{"formula": "Cu₂GeTe₃", "sg": "Cc", "case": "neutral vacant Te site (Va_{Te}) (site 3 of 3), 36-atom cell", "xc": "DFT-r2SCAN", "avg. 1NN radial relaxation around the defect (+ outward, − inward) [Å]": 0.299, "max. displacement of host atoms [Å]": 0.560}
{"formula": "BaLaTe₂", "sg": "P6₃/mmc", "case": "neutral interstitial La (Laᵢ), 32-atom cell", "xc": "DFT-r2SCAN", "max. displacement of host atoms [Å]": 0.533}
{"formula": "Cu₂Ga₃La", "sg": "P6/mmm", "case": "neutral antisite Cu on the Ga sublattice (Cu_{Ga}), 36-atom cell, from the pure elements", "xc": "DFT-r2SCAN", "defect formation enthalpy ΔHf [eV]": 0.26}
{"formula": "LaMoN₂", "sg": "P4/mmm", "xc": "DFT-r2SCAN", "lattice parameter a [Å]": 4.040, "c [Å]": 3.529, "density [g/cm³]": 7.580, "mean NN distance [Å]": 2.185, "mean bond length at the Mo site for 4-fold coordination [Å]": 2.020}
{"formula": "(112̄0) Co₃IrNi₂ surface", "sg": "P3m1", "case": "5.1 Å film", "xc": "DFT-HSE06", "remark": "doubtful: the run may have ended in a false, metastable or unconverged electronic or spin state", "maximum atom-resolved spin moment [μ_B]": 2.209}
{"formula": "La2PtGa", "sg": "P21/m", "case": "(100) surface, 5.7 Å film", "xc": "r2SCAN+SOC", "work function Φ [eV]": 2.65}
{"formula": "BaINaO₆Sr", "sg": "F4̄3m", "xc": "WC", "E_form [eV per atom]": -1.84}
{"formula": "(100) Ag₂KO₄V surface", "sg": "I4̄2m", "case": "8.7 Å film", "xc": "DFT (LDA)", "remark": "doubtful: it includes the strain energy of another functional's geometry", "surface energy σ [J/m²]": 0.52}